Computed values

| Crystal | Space group | Case | Method | Remark | Result | experiment |
|---|---|---|---|---|---|---|
| orthorhombic TaBiN₂Cl₂ | Cmmm, No. 65 | - | SCAN | doubtful: it includes the strain energy of another functional's geometry | formation energy per atom -0.50 eV per atom | - |
| LiMgAs | F-43m | -0.75% uniaxial strain along [001] | GGA-PBE | - | mass density 2.967 g cm⁻³; avg. NN distance rNN 2.682 Å; minimum distance from Li to its nearest neighbors 2.682 Å; maximum distance from Li to its first-shell neighbors 2.682 Å; average transverse strain 0.151 % | - |
| rutile niobium(IV) oxide | P4₂/mnm, No. 136 | - | GGA-PBEsol | - | density of states within about 0.2 eV of the Fermi energy 0.495 states/eV per atom; structural energy difference relative to the C2/m form -14.53 meV/atom | - |
| orthorhombic Ni₂PtMn | Pmmm, No. 47 | +0.5% uniaxial deformation along [001] | PET-OMat-S (machine-learned potential) | - | volume 12.7 A^3/atom | - |
| trigonal NiCoPI | P3m1, No. 156 | - | PET-OMat-S (machine-learned potential) | - | lowest zone-centre optic mode frequency (negative when imaginary) 81.97 cm-1 | - |
| monoclinic WSnO₅ | Cc, No. 9 | pressure: 2 GPa | MS2 | - | conduction-band effective mass 1.32 mₑ | - |
| trigonal MoTiCaO₆ | P312, No. 149 | - | GGA-PBEsol | - | calculated direct gap Eg,dir 2.801 eV | - |
| WNbTe₄ | - | ultrathin sheet, uniaxial strain of +1% parallel to the shortest primitive vector | LDA | - | in-plane strain perpendicular to the loading direction -0.261 % | - |
| BaTiO3 | R-3 | - | PBE0 | - | calculated direct gap Eg,dir 5.941 eV | BaTiO3 (P4mm): smallest direct gap = 3.05 eV (298 K, optical absorption) |
| rhombohedral CoHfGe₂Si₂ | R3m, No. 160 | - | PW91 | - | volume 16.7 A^3/atom | - |
| beta1-trinickel silicide | - | +3.6% (111) biaxial strain, out-of-plane dimension fixed | GFN1-xTB (tight binding) | - | elastic strain energy 16.78 meV/atom; avg. in-plane stress (+ = tension) 4.788 GPa | - |
| monoclinic ScLuSi₂O₇ | C2, No. 5 | -1.5% uniaxial deformation along [100] | SevenNet-l3i5 (machine-learned potential) | - | elastic strain energy 1.917 meV/atom; applied uniaxial stress (σ > 0 for tension) -3.297 GPa | - |
| tetragonal Au₂BaSe₂ | I4/mmm, No. 139 | - | PBE+D3 | doubtful | density of states within about 0.2 eV of the Fermi energy 0.038 states/eV per atom | - |
| Si5Ge2Sn3 | Cm | +3% biaxial strain in the (001) plane, other dimensions held | GGA-PBEsol | - | elastic strain energy 19.51 meV/atom; avg. in-plane stress (+ = tension) 4.102 GPa | - |
| hexagonal W₂NbC₃ | P-6m2, No. 187 | P3m1 configuration, 33% heteroatomic pairs | PW91 | - | volume 12.4 A^3/atom | - |
| orthorhombic ordered RbCl₀.₆Br₀.₄ | Immm, No. 71 | same cell size and shape as K₅Cl₃Br₂ | GGA-PBE | - | calculated direct gap Eg,dir 4.912 eV | - |
| Ba2SrTi3O9 | Pm | - | r²SCAN | - | volume 12.7 A^3/atom | - |
| Y2Sb4Te9 | - | sheet, on the lattice of Bi2Sb4Te9 | GGA-PBEsol | - | avg. NN distance rNN 2.977 Å; thickness between the outermost atoms 7.338 Å; ⟨d⟩ from the Y site to its 6 NNs 3.061 Å | - |
| cubic NiW₂ | Fm-3m, No. 225 | - | PET-OMat-S (machine-learned potential) | - | formation energy per atom 0.77 eV per atom | - |
| orthorhombic Zn₂MgO₃ | Cmc2₁, No. 36 | - | PET-OMat-S (machine-learned potential) | - | volume 12.3 A^3/atom | - |
| 21R-SiC | R3m | - | mBJ | - | calculated direct gap Eg,dir 3.951 eV | SiC (cubic, F-43m): smallest direct gap = 6.0 eV (300 K) |
| orthorhombic Ru₇Nb₅TaTi | Amm2, No. 38 | - | PET-OMat-S (machine-learned potential) | - | formation energy per atom -0.28 eV per atom | - |
| Mo2S3Te | Imm2 | -0.8% uniaxial strain along [100] | PBE+D3(BJ) | - | elastic strain energy 0.803 meV/atom; applied uniaxial stress (σ > 0 for tension) -1.547 GPa | - |
| orthorhombic ordered Cd₀.₅Zn₀.₅O | Pmc2₁, No. 26 | - | GGA-PBEsol | - | maximum distance from Cd to its first-shell neighbors 2.220 Å | - |
| trigonal Al₂B₂N₃As | P3m1, No. 156 | - | PET-OMAD-S (machine-learned potential) | doubtful: it includes the strain energy of another functional's geometry | formation energy per atom -0.70 eV per atom | - |
| orthorhombic Nb₃ZrHfCN₄ | Imm2, No. 44 | under biaxial strain of -2% in the (001) plane | GGA-PBE | - | volume 11.2 A^3/atom | - |
| hexagonal GaAuSeTe | P-6m2, No. 187 | - | PBE+D3(BJ) | - | volume 27.8 A^3/atom | - |
| tetragonal ordered Cd₀.₅Zn₀.₅Te | P-4m2, No. 115 | - | r²SCAN | - | volume 31.8 A^3/atom | - |
| ilmenite CdSnO3 | R-3 | +1% biaxial strain in the (10-10) plane | GGA-PBEsol | - | calculated direct gap Eg,dir 1.079 eV | unstrained CdSnO3 (ilmenite, R-3): band gap = 3.07 eV |
| orthorhombic NaBiTi₂O₆ (BNT) | Cmm2, No. 35 | pressure: 4 GPa | LDA | - | H − H(P4mm) 0.030 meV/atom | - |
| hexagonal ordered W₀.₅Mo₀.₅Ru₃ | P-6m2, No. 187 | under biaxial strain of -1% in the (0001) plane | PET-OMat-S (machine-learned potential) | - | elastic strain energy 3.270 meV/atom; avg. in-plane stress (+ = tension) -3.293 GPa | - |
| B2PN | - | sheet | WC | - | calculated Eg 1.66 eV | - |